Nb4W2C3 (C2/m) by GGA-PBEsol → density of states within about 0.2 eV of the Fermi energy 0.418 states/eV per atom
Co2PtNiSi4 (Pm), (001)-plane biaxial strain: -3% by r²SCAN → density of states within about 0.2 eV of the Fermi energy 0.239 states/eV per atom
NiAgCu2 (R-3m) by revTPSS → density of states within about 0.2 eV of the Fermi energy 0.527 states/eV per atom, avg. Fermi velocity vF 5.550 10⁵ m/s, spin polarisation near the Fermi level -15.89 %, largest atomic spin magnetic moment 0.212 Bohr magnetons
SrPbTi2S6 (P4/mmm), 1 GPa by GGA-PBEsol → density of states within about 0.2 eV of the Fermi energy 0.288 states/eV per atom
Li2Br3 (R-3c), on the lattice of Li2I3 by GGA-PBEsol → density of states within about 0.2 eV of the Fermi energy 1.391 states/eV per atom
CuAlO2 (I-42d), +0.8% biaxial strain in the (001) plane by GGA-PBE (remark: doubtful) → density of states within about 0.2 eV of the Fermi energy 0.069 states/eV per atom
NaAgB2C2 (P-3m1) by GGA-PBEsol → density of states within about 0.2 eV of the Fermi energy 0.127 states/eV per atom
WNbS2Te2 (P-6m2) by GGA-PBE → density of states within about 0.2 eV of the Fermi energy 0.651 states/eV per atom
RhPt (R-3m), +3.38% shear strain between [0001] and [11-20] by GGA-PBEsol → density of states within about 0.2 eV of the Fermi energy 1.687 states/eV per atom, avg. Fermi velocity vF 4.314 10⁵ m/s, strain energy per atom 6.174 meV atom⁻¹, tangential stress 4.070 GPa
Mn2SnS4 (Cmmm), (001)-plane biaxial strain: -2.4% by WC (remark: doubtful) → density of states within about 0.2 eV of the Fermi energy 0.117 states/eV per atom
CuHfTiBi3 (Pmm2), under +2.25% shear between [001] and [100] by GGA-PBEsol → density of states within about 0.2 eV of the Fermi energy 0.706 states/eV per atom, strain energy per atom 1.075 meV atom⁻¹, tangential stress 0.701 GPa
Si5C3 (Cm), under +0.75% shear between [001] and [010] by GGA-PBEsol → density of states within about 0.2 eV of the Fermi energy 0.109 states/eV per atom, strain energy per atom 0.254 meV atom⁻¹, tangential stress 0.856 GPa
rhenium trioxide (P6322), (0001)-plane biaxial strain: -3% by GGA-PBEsol → density of states within about 0.2 eV of the Fermi energy 0.227 states/eV per atom, strain energy per atom 19.24 meV atom⁻¹, avg. in-plane stress (+ = tension) -9.173 GPa
ZrCuPb2 (P4/nmm) by revTPSS → density of states within about 0.2 eV of the Fermi energy 0.494 states/eV per atom
W3Ta5 (P2/m), +1.5% shear strain between [001] and [010] by r²SCAN → density of states within about 0.2 eV of the Fermi energy 0.736 states/eV per atom, strain energy per atom 1.104 meV atom⁻¹, tangential stress 1.339 GPa
TiNbCo4 (F-43m) by DFT-LDA → density of states within about 0.2 eV of the Fermi energy 1.525 states/eV per atom, largest atomic spin magnetic moment 0.000 Bohr magnetons